formula & symmetry & theory & calculated smallest direct band-gap energy E$_g$,dir [eV] \\
\hline
KNb(AsO$_4$)$_2$ & C2/m & r2SCAN+rVV10 & 2.81 \\
LiH$_3$F$_3$(PF$_6$) & R3 & HSE & 9.97 \\